A vacancy of Zn in wurtzite ZnO (P63mc) (charge +1, spin 3/2, about C3v symmetry, nucleus: Zn with 4 O at 1.91 to 2.00 Å, 3.29 Å from the atom with the most spin, mean of 3 alike) was studied in r²SCAN on HSE06 geometries (remark: the isotropic part lacks core polarization), where its isotropic hyperfine coupling constant of ⁶⁷Zn equals -4.18 MHz and its axial component (A∥ − A_iso)/2 of the ⁶⁷Zn hyperfine tensor equals -0.51 MHz.